compound & space group & case & functional & remark & change in the relaxed work of separation per Sn atom (its segregation energy from the crystal to the new surface, negative if it embrittles) [eV] & relative change in the relaxed work of separation (from the pure crystal's) [%] \\
\hline
Rh & Fm3̄m, no. 225 & (111) cleavage with Sn replacing Rh atoms at the fracture plane, Γ_Sn = 4.0 nm⁻² (1 per 4 primitive 2D cells), cell charge q = 0, cleaved between atomic planes spaced by 2.19 Å & r²SCAN+rVV10 on r²SCAN geometries & the same calculation in r2SCAN missed its lab check & -1.29 & -15.5 \\